- monoclinic HfO2 in P21/c, defect pair of a silicon atom occupying a hafnium lattice site and a tungsten atom occupying a hafnium lattice site, charge -2, spin 1, about C1 symmetry, nucleus: O with 3 Hf at 2.07 to 2.12 Å, 3.84 Å from the atom with the most spin: r2SCAN on HSE06 geometries (remark: may be spin-contaminated) quadrupole coupling eQVzz/h of ¹⁷O 0.90 MHz, net spin on the atom (in its Voronoi cell) -0.050 electrons
- In3AlAs4 in P-43m, interstitial Pt, an ordered alloy: HSE06 hybrid DFT (remark: a lower state may be missing; this method missed its lab check on levels) zero phonon line (electron capture at charge +1) 0.73 eV, relaxation energy (electron capture at charge +1) 0.29 eV, mean phonon energy (electron capture at charge +1) 18 meV, lower bound on the Huang Rhys factor (electron capture at charge +1) 16.1, classical barrier to nonradiative capture (electron capture at charge +1) 0.17 eV, emission peak if radiative (electron capture at charge +1) 0.44 eV
- TiSi2 in Cmcm, S bound to the Ti vacancy, S neighboring 8 Si, incl. Ti vacancy formation, μ_S from H2S with H2 as product, μ_Ti from pure Ti: r2SCAN+rVV10 on rescaled r2SCAN geometries (remark: not checked against measurements) solution energy (without zero-point energy) 4.84 eV, solution energy (with zero-point energy from r2SCAN) 4.75 eV
- amorphous Ga-Zn-O with Ga:Zn = 5:1, Zn atom (bonded to 4 O; to 3 O without the defect; 3.86 Å from the defect) at an O vacancy holding one H (charge -1; as H on metal; the missing O was bonded to 3 Ga; nearest metals Ga at 1.5 Å, Ga at 1.5 Å, Ga at 1.8 Å, Ga at 3.3 Å and Ga at 3.5 Å): r2SCAN meta-GGA (remark: such values missed their lab check; a learned potential made the glass; metals trap two of the electrons) quadrupole coupling C_Q of ⁶⁷Zn 30.0 MHz, field-gradient asymmetry η 0.86
- Pd2Al3 in P-3m1, unsupported (11-20) film with a thickness of 1.48 nm, made, thickness of 7 atomic planes: r2SCAN meta-GGA relaxed interlayer spacing (layers 1 and 2 from the top) 2.065 Å, relaxed interlayer spacing (layers 2 and 3 from the top) 2.108 Å, relaxed interlayer spacing (layers 3 and 4 from the top) 2.106 Å
- α-cristobalite SiO2(101) at a hydroxyl coverage of 4.9 nm⁻² (one OH per silanol Si), reaction O-Si(NCO)3* + NH3 → O-Si(NCO)2(NH2)* + HNCO (co-reactant's ligand exchange; following O-H* + Si(NCO)4 → O-Si(NCO)3* + HNCO; the grafted Si is bonded to one O of the surface), computational cell spanning 1.63 nm^2: RPBE//r2SCAN+rVV10 (remark: not checked against measurements; other bonds change too; the reference surface relaxed to a lower form) reaction energy (from the separated reactants to the separated products) 0.20 eV, reaction energy (from the separated reactants to the adsorbed products, before desorption) 0.01 eV, desorption energy of the gaseous product 0.19 eV
- GaN, defect pair of an arsenic atom occupying a nitrogen lattice site and a manganese atom occupying a gallium lattice site, charge -1, spin 5/2, about C3v symmetry, nucleus: Ga with 4 N at 1.95 to 1.96 Å, 4.64 Å from the atom with the most spin: HSE06 hybrid DFT (remark: the isotropic part lacks core polarization) principal ⁶⁹Ga hyperfine value (smallest in size) 16.3 MHz, principal ⁶⁹Ga hyperfine value (middle in size) 16.3 MHz, principal ⁶⁹Ga hyperfine value (largest in size) 19.2 MHz
- (0001)-oriented wurtzite-phase ZnO, surface-hydroxylated to 5.6 bridging OH groups/nm², surface O atom (bonded to 3 Zn, and to In of the adsorbate; level with the adsorbate-free surface's top heavy atom) beside the adsorbed product of the step O-H* + InCp → O-In* + CpH, adsorbed at a surface density of 0.92 × 10¹⁴ per cm²: r2SCAN ΔSCF on r2SCAN+rVV10 geometries (remark: its lab check passed, but had no case like this; the slab has an unscreened polarization field; the slab's own field lowers the top's lines by roughly 0.2 eV against the substrate's; the product may have lower forms) core-level O 1s binding energy (from the vacuum level of the adsorbate-free surface, calibrated to one measured line) 532.40 eV, core-level O 1s binding-energy shift (relative to the substrate's own line) -0.87 eV, initial-state part of the O 1s shift (relative to the substrate's own line) -0.50 eV
- amorphous In-Ga-O with In:Ga = 1:1, O atom (bonded to 1 In and 2 Ga; 3.29 Å from the defect) at interstitial H (charge -1; as H on metal; nearest metals In at 1.8 Å, Ga at 2.9 Å, Ga at 3.0 Å, Ga at 3.2 Å and Ga at 3.3 Å): r2SCAN meta-GGA (remark: such values missed their lab check; a learned potential made the glass; usually not the lowest form at this charge; the sign means little, as η is near 1) quadrupole coupling C_Q of ¹⁷O -3.20 MHz, field-gradient asymmetry η 0.92
- Al2Ti in Cmmm, defect pair of interstitial oxygen and an aluminum monovacancy, vacancy at the Al 2b Wyckoff site, a axis shorter than b axis: PBEsol + defect scattering theory (remark: not checked against measurements) residual resistivity in the dilute limit (averaged over directions) 32.7 μΩ cm per at.%
- Si-rich a-SiN:H (13% H) containing one added Ag atom, defect charge +1, ensemble average over cells: r2SCAN+rVV10 on r2SCAN geometries (remark: not checked against measurements; the glass is a bond-switching model; a lower path may be missing) barrier to migrate 10 Å from its lowest site 1.93 eV
- molybdenum substituted for silicon at the (101) twin boundary in MnP-structured NiSi, 1 solute atom per 1.01 nm²: r2SCAN meta-GGA (remark: not checked against measurements) segregation energy from a substitutional site in bulk NiSi (negative if bound) (most stable site) -1.24 eV
- cubic Y2O3 in Ia-3, iron atom occupying an yttrium lattice site, charge +2, spin 3/2, on the Y site with 6 O at a mean 2.28 Å, about S6 symmetry, nucleus: Y with 6 O at 2.21 to 2.42 Å, 3.47 Å from the atom with the most spin, mean of 6 alike: r2SCAN on HSE06 geometries net spin on the atom (in its Voronoi cell) 0.004 electrons
- Si(111) with a single chlorine atom chemisorbed on each first-layer silicon atom, etch step (*Si)3SiCl + H2O(g) → (*Si)3Si(OH) + HCl(g) (H2O replacing Cl), lateral cell size: 1.15 nm²: transition-state theory on HSE06-D3(BJ)//r2SCAN+rVV10 with a ωB97M-V cluster correction (remark: r2SCAN+rVV10 missed its lab check on barriers) log10 of the rate of crossing the barrier in s⁻¹ (from the gas at 1 Torr, per free site, 25 °C) -16.7, log10 of the rate of crossing the barrier in s⁻¹ (from the gas at 1 Torr, per free site, 250 °C) -8.9, log10 of the rate of crossing the barrier in s⁻¹ (from the gas at 1 Torr, per free site, 600 °C) -4.7
- amorphous Ga-Zn-O with Ga:Zn = 2:1, O atom (bonded to 2 Ga and 1 Zn; 3.65 Å from the defect) at interstitial H (charge -1; as H on metal; nearest metals Ga at 1.6 Å, Zn at 1.9 Å, Ga at 3.0 Å, Ga at 3.3 Å and Ga at 3.6 Å): r2SCAN meta-GGA (remark: not checked against measurements; a learned potential made the glass; usually not the lowest form at this charge; includes a lasting rearrangement of the glass; without the cell's charged background, about 0.2 eV higher per unit of positive charge; with the core hole its sign may differ) initial-state O 1s binding-energy shift (relative to its element's mean in the defect-free film) 0.12 eV, initial-state O 1s binding-energy shift (relative to the same atom without the defect) -0.30 eV
- monoclinic ZrO2 in P21/c, Au on Zr's site, net spin 1 μB at charge 0 and 0 μB at charge -1: HSE06 hybrid DFT (remark: one charge is never the lowest (negative U); such energies were too low in their lab check) vertical emission energy if radiative (electron capture at charge 0) 2.69 eV
- amorphous In2O3, O atom (bonded to 4 In; to 3 In without the defect; 2.75 Å from the defect) at an O vacancy holding two H (charge 0; as two H on metals; the missing O was bonded to 4 In; nearest metals In at 2.0 Å, In at 2.2 Å, In at 2.3 Å, In at 2.4 Å and In at 3.3 Å): r2SCAN meta-GGA (remark: not checked against measurements; a learned potential made the glass; with the core hole its sign may differ) initial-state O 1s binding-energy shift (relative to its element's mean in the defect-free film) 0.06 eV, initial-state O 1s binding-energy shift (relative to the same atom without the defect) -0.15 eV
- an Al vacancy near the interface of Si3N4 on the polar faces of Al0.25Ga0.75N, 5.8 Å into the Al0.25Ga0.75N from interface 1, the metal face, (0001), of Al0.25Ga0.75N against Si3N4, at a site bonded to 4 N, Fermi level at the VBM of Al0.25Ga0.75N, against fcc Al: r2SCAN meta-GGA (remark: one site in one model; not checked against measurements) formation energy (charge 0) 9.33 eV, formation energy (charge -1) 10.39 eV, formation energy (charge -2) 11.82 eV, formation energy (charge -3) 13.65 eV
- the product complex of the gas-phase ligand exchange Cu(P(CH3)3)(acac) + SiH2Cl2 → Cu(P(CH3)3)Cl + SiH2ClOC(CH3)(CHC(CH3)(O)), singlet; acac: acetylacetonate: ωB97X-D3(BJ) entropy at 298 K and 1 bar relative to the separated reactants -186.9 J/(mol K), total Hirshfeld charge on the first reactant's atoms 0.53 e
- bare W(110), ordered monolayer of the thiol C18H38S (R-SH → RS* + ½ H2, R = octadecyl), 3.54 molecules per nm², 1 per cell: optB88-vdW on rev-vdW-DF2 geometries (remark: not checked against measurements; noisy by about 0.05 eV) work function of the uncoated surface 5.07 eV
- gaseous P(OMe)3, name: trimethoxyphosphine: G0W0@ωB97X-D3(BJ)//ωB97X-D3(BJ) binding energy of occupied level 13 (counted from the highest, with levels of like energy grouped) 17.1 eV, binding energy of occupied level 14 (counted from the highest, with levels of like energy grouped) 19.2 eV
- H interstitial in amorphous In-Ga-Mg-O (In:Ga:Mg = 1:1:1): r2SCAN meta-GGA (remark: a learned potential made the glass; not checked against measurements; the RPA puts such levels lower in energy; some of its traps are shallow in r2SCAN, and may ionise in a larger cell) standard deviation over sites of the transition level (+1/-1) 0.21 eV, standard deviation over sites of the transition level (+1/-1, after any downhill hop at each charge) 0.18 eV
- slab of Pca2_1 Hf0.5Zr0.5O2(111) in contact on both sides with the (111) surface of short-circuited platinum electrodes, 6 cation planes thick, ordered alloy, fcc Pt strained to fit the film, abrupt single-domain model, polarization counted from cubic fluorite, with Ta in place of all the outermost cations and 1/2 O added for each outermost cation at its top interface, polarized toward the top interface, planes counted from the interface that the polarization points away from: r2SCAN+rVV10 (remark: not checked against measurements; an electrode reconstructed) density of states at the Fermi level in cation plane 1 0.033 per eV per cation, density of states at the Fermi level in cation plane 2 0.0022 per eV per cation, density of states at the Fermi level in cation plane 3 0.00011 per eV per cation, density of states at the Fermi level in cation plane 4 6.3e-05 per eV per cation, density of states at the Fermi level in cation plane 5 0.0015 per eV per cation, density of states at the Fermi level in cation plane 6 0.051 per eV per cation
- gas-phase oxidative addition Ru(tmm)(CO)2 + H2S → RuH(tmm)(SH)(CO)2, tmm: trimethylenemethane: transition-state theory with Eckart tunneling on PW6B95-D3(BJ)//ωB97X-D3(BJ) (remark: the same calculation in ωB97M-V missed its lab check on rates; needs a change of spin, so may be far slower; may be far slower at low pressure; a path in another spin may be far faster) log10 of the rate constant in cm³ molecule⁻¹ s⁻¹ (100 °C, triplet path, high-pressure limit) -30.8, log10 of the rate constant in cm³ molecule⁻¹ s⁻¹ (200 °C, triplet path, high-pressure limit) -26.9, log10 of the rate constant in cm³ molecule⁻¹ s⁻¹ (300 °C, triplet path, high-pressure limit) -24.3, log10 of the rate constant in cm³ molecule⁻¹ s⁻¹ (400 °C, triplet path, high-pressure limit) -22.5
- clean β-Ga2O3(010) slab, surface Ga atom (bonded to 3 O, and to 2 F of the adsorbate; 0.1 Å above the adsorbate-free surface's top heavy atom) beside reacted MoF6 (split into F4Mo (on Ga and O) and 2 × F (on Ga)), adsorbed at a surface density of 0.73 × 10¹⁴ per cm²: r2SCAN on r2SCAN+rVV10 geometries (remark: the surface is metastable, as it has a lower form; other products may be lower) Bader charge of Ga (ground state) 2.00 e, Bader charge of Ga (with the core hole, counting its charge) 2.40 e
- the aqueous cleavage of the Hf-O bond of Hf(OH)F2-OHf(OH)3 (a cluster model of HfO2) by HCl, 3 further explicit waters, etchant at 1 mol/L, its parts already together, a path on which the metal first binds the new group: PBE0-D3(BJ)/SMD//B3LYP-D4 (remark: this method missed its lab check; the metal has fewer neighbors than in many solids, so may react far more easily than its film; the metal may hold too few waters; ωB97M-V's barriers on metals are below measured ones; forms with a further bridge, which can be much lower, were left out) Gibbs energy barrier at 25 °C (largest rise from the reactants or any minimum reached first) 61.1 kJ/mol, log10 of the Eyring rate per bond in s⁻¹ (25 °C, 1 mol/L of preassociated etchant) 2.1
- first-order saddle point for C diffusion into the ferromagnetic Co(0001) surface, C coverage 2.1 atoms/nm², between the most stable surface site and the most stable subsurface site up to 2.15 Å deep: rev-vdW-DF2 height of C above the clean surface's top atoms 0.17 Å, distance from C to the nearest Co 1.71 Å, Bader charge of C -0.63 e, change in the slab's magnetic moment -2.8 μB
- the gas-phase dissociation HfCp(OH)2 → HfCp(OH) + OH: CCSD(T)//ωB97X-D3(BJ) (remark: not checked against measurements) bond dissociation energy at 0 K 5.52 eV
- GaAl3P4 in P-43m, vanadium (V, which isn't a vacancy) on Ga's site, an ordered alloy: r2SCAN with HSE06 band edges (remark: this method missed its lab check) highest stable charge 1 e, lowest stable charge -1 e
- an O vacancy with added F near the interface of amorphous HfO2 on amorphous SiO2, 2.7 Å into the amorphous HfO2 from interface 1: r2SCAN meta-GGA (remark: one site in one model; includes a wider rearrangement of the stack; a lower structure may be missing; not checked against measurements) binding energy (positive if bound) relative to interstitial F 4.7 Å into the amorphous HfO2 (Fermi level at the VBM of amorphous HfO2) 1.68 eV, binding energy (positive if bound) relative to interstitial F 4.7 Å into the amorphous HfO2 (Fermi level at mid-gap of amorphous HfO2) 1.68 eV
- Ru(Me-amd) adsorbed on Ru(10-15) precovered with 13.3 O per nm², 1.35 nm² cell, Me-amd: N,N'-dimethylacetamidinate: rev-vdW-DF2 (remark: this method missed its lab check on clean surfaces; the layer rearranges into a higher form than its reference, and a lower one may exist; the search may have missed a lower arrangement of the layer; it binds differently on the clean surface) change in adsorption energy from the clean surface (positive if weaker) 1.76 eV
- SiMe3Cl adsorbed on fluorinated hexagonal La2O3(0001), with 15.0 F per nm², intact molecule, surface coverage 0.83 nm^-2: ωB97M-V//r2SCAN+rVV10 (remark: not checked against measurements; one of several forms of this termination; the surface is metastable, as it has a lower form) adsorption energy (negative if bound) -0.71 eV